crystal, case, theory, remark, lowest harmonic normal-mode frequency within the band [cm^-1], harmonic vibrational frequency of the band's highest mode [cm^-1]
surface-hydroxylated α-Al2O3(0001) with bridge-bonded OH at an areal density of 15.3 nm⁻², "band of the bend of OH bonded to two Al (mixed with the bend of CH bonded to two C and Hf; the 2nd highest in wavenumber of 4 such; 2 modes per cell) at the reacting site after the step O-H* + Hf(MeCp)2Me(OMe) → O-Hf(MeCp)2(OMe)* + CH4, in-plane cell area of 1.4 nm²", r2SCAN+rVV10, such values missed their lab check in r2SCAN+rVV10; the product may have lower forms, 892, 899